formula	case	functional	remark	¹⁷O quadrupole coupling constant (C_Q) [MHz]	asymmetry parameter η of the electric field gradient tensor
a-InGaZnO4	O atom (bonded to 1 In, 1 Ga and 1 Zn at 1.85 to 2.01 Å), pristine, quenched model 1	r2SCAN	such values missed their lab check; a learned potential made the glass	5.22	0.19